HSE06 predicts that C on O's site with added H near the interface of amorphous SiO2 on β-Ga2O3(-201) (site 3.2 Å deep in the β-Ga₂O₃ layer from interface 1) (remark: one site in one model; includes a wider rearrangement of the stack; an unsure charge correction; the passivant doesn't stay bonded at the defect; its depth differs with its charge; not checked against measurements) has a binding energy (positive if bound) relative to interstitial H 5.2 Å into the β-Ga2O3 (Fermi level at mid-gap of β-Ga2O3) of 2.29 eV.